First-principles data

formula  case  method  length of its Si-Si bond to the surface (before the kick) [Å]  mean Si-F bond length within the group (before the kick) [Å]  total Bader charge of the group (before the kick) [e]
pristine Si(100) in the p(2×2) buckled-dimer reconstruction after an uptake of 13.5 F atoms nm⁻²  recoil ejection of SiF3 from the surface, kick along the outward normal to the group SiF3 as a whole, which has 1 Si-Si bond to the surface and whose Si lies 1.24 Å below the highest atom, 1.18 nm² cell at 0 K  DFT (r2SCAN)  2.32  1.58  -0.32